mBEEF gives Au<sub>3</sub>CoZr<sub>2</sub> (P4mm) (remark: doubtful: it includes the strain energy of another functional's geometry) a formation energy of -0.63 eV/atom.
PET-OMAD-S (machine-learned potential) predicts that Ca<sub>2</sub>N<sub>3</sub>PSnTi (Pm) (+2.4% biaxial strain in the (001) plane) has a strain energy of 9.588 meV/atom and a mean in-plane stress σ<sub>∥</sub> (positive = tensile) of 4.348 GPa.